DFT results

HSE06 gives Zr on La's site next to a vacancy of O in hexagonal La2O3 in P-3m1 (in its lowest form at each charge) (remark: not checked against measurements) a charge-state +1 relaxation volume, Fermi level pinned to the valence band edge of -2.7 Å^3, a defect relaxation volume in charge state +1 at E_F = E_CBM of -1.9 Å^3, a formation energy shift per percent of tensile biaxial (001) strain, q = +1, at E_F = E_V of 79 meV/%, a dE_f/dε for uniaxial stress ∥ [100] (ε > 0 in tension, q = +1, E_F = E_VBM, min. over orientations) of -8 meV/% and an upper limit over orientations of the formation energy vs. tensile strain slope, uniaxial stress along [100], charge +1, Fermi energy at the valence band edge of 51 meV/%.
DD-r²SCAN gives a S substitutional on O neighboring a N substitutional on O in quartz (silicon dioxide) in P3221, No. 154 (in its lowest form at each charge) (remark: not checked against measurements) a charge-state +1 relaxation volume, Fermi level pinned to the valence band edge of -5.7 Å^3, a defect relaxation volume in charge state +1 at E_F = E_CBM of 15.0 Å^3, a formation energy shift per percent of tensile biaxial (001) strain, q = +1, at E_F = E_V of 69 meV/%, a dE_f/dε for uniaxial stress ∥ [100] (ε > 0 in tension, q = +1, E_F = E_VBM, min. over orientations) of -18 meV/% and an upper limit over orientations of the formation energy vs. tensile strain slope, uniaxial stress along [100], charge +1, Fermi energy at the valence band edge of 63 meV/%.
DD-r²SCAN gives a Cr substitutional on Al in rhombohedral lanthanum aluminum oxide in R-3c, No. 167 (in its lowest form at each charge) (remark: rough, as the host's stress is far from linear; not checked against measurements) a charge-state +2 relaxation volume, Fermi level pinned to the valence band edge of 1.4 Å^3 and a defect relaxation volume in charge state +2 at E_F = E_CBM of -1.3 Å^3.
HSE06 predicts that a Si substitutional on Ga neighboring a Si substitutional on Ga in zinc-blende gallium(III) phosphide (in its lowest form at each charge) (remark: not checked against measurements) has a defect relaxation volume for q = 0 of -6.2 Å^3, a minimum dE_f/dε over defect orientations for biaxial tensile strain in the (001) plane, charge state 0 of 20 meV/%, a max. slope of formation energy vs. (001) biaxial tensile strain across orientational variants of the defect, charge 0 of 77 meV/%, a strain derivative of the defect formation energy for uniaxial stress along [110] (tensile strain positive), charge state 0, minimum over defect orientations of -17 meV/% and a strain derivative of the defect formation energy for uniaxial stress along [110] (tensile strain positive), charge state 0, maximum over defect orientations of 42 meV/%.